1. trigonal AgZn2InS4 (silver zinc indium sulfide) (P-3m1): r2SCAN+rVV10 volume 20 Å3/atom